Calculated properties

Calculations on YIr3B2 (space group P6/mmm) with r²SCAN yield an average atomic basin volume of yttrium from Bader analysis of 13.6 Å3, an average atomic basin volume of iridium from Bader analysis of 17.5 Å3 and an average atomic basin volume of boron from Bader analysis of 7.0 Å3.

Calculations on MgCuAu₄Al₂ (space group R3̄m, no. 166) with r²SCAN yield an average atomic basin volume of magnesium from Bader analysis of 5.2 Å3, an average atomic basin volume of copper from Bader analysis of 11.3 Å3, an average atomic basin volume of gold from Bader analysis of 23.9 Å3 and an average atomic basin volume of aluminum from Bader analysis of 7.4 Å3.

Calculations on Mg$_{30}$ZnFeO$_{32}$ (space group P4/mmm) with r2SCAN+U yield an average atomic basin volume of magnesium from Bader analysis of 4.5 Å3, an average atomic basin volume of zinc from Bader analysis of 8.5 Å3, an average atomic basin volume of iron from Bader analysis of 8.9 Å3 and an average atomic basin volume of oxygen from Bader analysis of 14.0 Å3.

With r²SCAN, we obtain for Sc$_3$Mg$_2$Al (space group P$\bar{3}$m1) an average atomic basin volume of scandium from Bader analysis of 15.6 Å3, an average atomic basin volume of magnesium from Bader analysis of 13.4 Å3 and an average atomic basin volume of aluminum from Bader analysis of 43.7 Å3.

With r²SCAN, we obtain for Ru$_2$Ir$_3$Zn (space group P4/mmm) an average atomic basin volume of ruthenium from Bader analysis of 12.6 Å3, an average atomic basin volume of iridium from Bader analysis of 15.8 Å3 and an average atomic basin volume of zinc from Bader analysis of 10.6 Å3.

Calculations on CsCaVS4 (space group P21/m) with r2SCAN+rVV10 yield an average atomic basin volume of cesium from Bader analysis of 38.0 Å3, an average atomic basin volume of calcium from Bader analysis of 13.8 Å3, an average atomic basin volume of vanadium from Bader analysis of 9.4 Å3 and an average atomic basin volume of sulfur from Bader analysis of 32.7 Å3.

Calculations on C₁₃H₁₃AgN₆O₄ (space group P1̄, No. 2) with r2SCAN+rVV10 yield an average atomic basin volume of silver from Bader analysis of 19.6 Å3, an average atomic basin volume of carbon from Bader analysis of 9.2 Å3, an average atomic basin volume of oxygen from Bader analysis of 15.4 Å3, an average atomic basin volume of nitrogen from Bader analysis of 11.2 Å3 and an average atomic basin volume of hydrogen from Bader analysis of 6.0 Å3.

Calculations on antiperovskite Nd3PbN (space group Pm-3m) with r2SCAN+rVV10 yield an average atomic basin volume of neodymium from Bader analysis of 22.4 Å3, an average atomic basin volume of lead from Bader analysis of 43.0 Å3 and an average atomic basin volume of nitrogen from Bader analysis of 14.8 Å3.

Calculations on Ca$_2$CeZrAs$_4$ (space group P2/m) with r²SCAN yield an average atomic basin volume of calcium from Bader analysis of 14.1 Å3, an average atomic basin volume of cerium from Bader analysis of 19.9 Å3, an average atomic basin volume of zirconium from Bader analysis of 15.0 Å3 and an average atomic basin volume of arsenic from Bader analysis of 33.9 Å3.

With r²SCAN, we obtain for Na2CaZrO4 (space group P2/m) an average atomic basin volume of sodium from Bader analysis of 8.3 Å3, an average atomic basin volume of calcium from Bader analysis of 11.2 Å3, an average atomic basin volume of zirconium from Bader analysis of 10.4 Å3 and an average atomic basin volume of oxygen from Bader analysis of 16.2 Å3.

With r²SCAN, we obtain for ordered Mg$_2$IrSn$_{0.5}$Si$_{0.5}$ (space group P$\bar{6}$m2) an average atomic basin volume of magnesium from Bader analysis of 6.3 Å3, an average atomic basin volume of iridium from Bader analysis of 37.1 Å3, an average atomic basin volume of tin from Bader analysis of 23.6 Å3 and an average atomic basin volume of silicon from Bader analysis of 20.6 Å3.

With r²SCAN, we obtain for Sc$_2$Ir$_2$Ga$_3$ (space group C2/m) an average atomic basin volume of scandium from Bader analysis of 11.0 Å3, an average atomic basin volume of iridium from Bader analysis of 24.7 Å3 and an average atomic basin volume of gallium from Bader analysis of 15.8 Å3.

With r²SCAN, we obtain for Rh4PdIn5 (space group P4/mmm) an average atomic basin volume of rhodium from Bader analysis of 18.1 Å3, an average atomic basin volume of palladium from Bader analysis of 18.3 Å3 and an average atomic basin volume of indium from Bader analysis of 15.2 Å3.

With r²SCAN, we obtain for Mg$_6$Rh$_2$Au (space group P$\bar{3}$m1) an average atomic basin volume of magnesium from Bader analysis of 6.5 Å3, an average atomic basin volume of rhodium from Bader analysis of 41.8 Å3 and an average atomic basin volume of gold from Bader analysis of 31.3 Å3.

Calculations on Nd$_5$Si$_3$C (space group P6$_3$/mcm) with r²SCAN yield an average atomic basin volume of neodymium from Bader analysis of 21.5 Å3, an average atomic basin volume of silicon from Bader analysis of 33.8 Å3 and an average atomic basin volume of carbon from Bader analysis of 18.0 Å3.

With r²SCAN, we obtain for BaCu$_3$O$_4$ (space group Cmmm) an average atomic basin volume of barium from Bader analysis of 23.8 Å3, an average atomic basin volume of copper from Bader analysis of 13.4 Å3 and an average atomic basin volume of oxygen from Bader analysis of 13.9 Å3.

Calculations on Cu$_6$AlO$_8$Cl (space group R$\bar{3}$m) with r²SCAN yield an average atomic basin volume of copper from Bader analysis of 10.1 Å3, an average atomic basin volume of aluminum from Bader analysis of 3.7 Å3, an average atomic basin volume of chlorine from Bader analysis of 26.5 Å3 and an average atomic basin volume of oxygen from Bader analysis of 11.0 Å3.

With r²SCAN, we obtain for BaZn$_3$Sn$_3$ (space group R$\bar{3}$m) an average atomic basin volume of barium from Bader analysis of 29.7 Å3, an average atomic basin volume of zinc from Bader analysis of 17.0 Å3 and an average atomic basin volume of tin from Bader analysis of 34.2 Å3.

Calculations on LaPt$_3$Ga$_2$ (space group P6/mmm) with r²SCAN yield an average atomic basin volume of lanthanum from Bader analysis of 21.0 Å3, an average atomic basin volume of platinum from Bader analysis of 21.4 Å3 and an average atomic basin volume of gallium from Bader analysis of 12.3 Å3.

With r²SCAN, we obtain for ThCd$_2$ (space group P6/mmm) an average atomic basin volume of thorium from Bader analysis of 26.8 Å3 and an average atomic basin volume of cadmium from Bader analysis of 24.7 Å3.

With r²SCAN, we obtain for LaIrSi3 (space group I4mm) an average atomic basin volume of lanthanum from Bader analysis of 20.1 Å3, an average atomic basin volume of iridium from Bader analysis of 24.8 Å3 and an average atomic basin volume of silicon from Bader analysis of 15.3 Å3.

Calculations on La$_6$NiTe$_2$ (space group P$\bar{6}$2m) with r2SCAN+rVV10 yield an average atomic basin volume of lanthanum from Bader analysis of 28.7 Å3, an average atomic basin volume of nickel from Bader analysis of 25.7 Å3 and an average atomic basin volume of tellurium from Bader analysis of 37.0 Å3.

With r2SCAN+rVV10, we obtain for BiInS$_2$ (space group C2/m) an average atomic basin volume of bismuth from Bader analysis of 35.5 Å3, an average atomic basin volume of indium from Bader analysis of 15.2 Å3 and an average atomic basin volume of sulfur from Bader analysis of 27.9 Å3.

Calculations on LiTl$_2$NbS$_4$ (space group Fddd) with r2SCAN+rVV10 yield an average atomic basin volume of lithium from Bader analysis of 3.6 Å3, an average atomic basin volume of thallium from Bader analysis of 31.7 Å3, an average atomic basin volume of niobium from Bader analysis of 13.8 Å3 and an average atomic basin volume of sulfur from Bader analysis of 32.8 Å3.